We ran PBE on Sn substituting for Si in C54 TiSi2 (Fddd) (under -3% of biaxial strain in the (010) plane, 25% Sn) and found that its lattice constant a is 4.663 Å, its lattice constant b is 8.302 Å, its lattice constant c is 9.113 Å, its mean distance from the doped site to its 10 nearest neighbours is 2.745 Å and its change in volume per atom is 9.596 %.
When the (100) surface of costibite CoSbS (Pmn21) (5.4 Å film) is calculated with PBEsol, the density of states within about 0.2 eV of the Fermi level is 0.692 states/eV per atom, the spin polarisation near the Fermi level is -32.28 % and the largest spin moment on one atom is 0.528 μB.